[SevenNet-l3i5+D3(BJ) (machine-learned potential)] zirconium(IV) chloride (I-42m), pressure: 8 GPa: min. optical phonon freq. at Γ (imag. as negative) = 90.03 cm^-1
[HSE06] Mo7Ti (P4/mmm): min. optical phonon freq. at Γ (imag. as negative) = 155.2 cm^-1